compound; symmetry; theory; result
C12H8CuI2N2O4; P21/c; r2SCAN+rVV10; "pressure derivative of the band gap -29.0 meV/GPa; computed hydrostatic deformation potential of the gap (dE_g/dlnV) 0.44 eV; computed volume deformation potential of the minimum direct band gap 0.32 eV; hydrostatic bulk modulus 15.1 GPa"
Ca2Nb2O7; Cmc21; r2SCAN meta-GGA; "elastic tensor component C11 289 GPa; elastic tensor component C12 63.6 GPa; elastic tensor component C13 116 GPa; elastic tensor component C22 148 GPa; elastic tensor component C23 57.4 GPa; elastic tensor component C33 194 GPa"